| compound | symmetry | functional | result |
|---|---|---|---|
| K3PdRh3O8 | R-3m | hybrid DFT (HSE06) | calculated electronic band gap 2.0 eV |
| Rb₂TcBr₅F | #107 | r²SCAN+rVV10 | calculated lowest direct bandgap 1.93 eV |
| NH₄SbCl₆ | #15 | r²SCAN+rVV10 | dE_g/dP 45.4 meV/GPa; calculated V(dE_g/dV) -0.67 eV; calculated volume deformation potential of the minimum direct band gap -0.67 eV; hydrostatic bulk modulus 14.7 GPa |
| Y6IrBi2 | P-62m | r²SCAN+rVV10 | Ir magnetic moment 0.12 μ_B |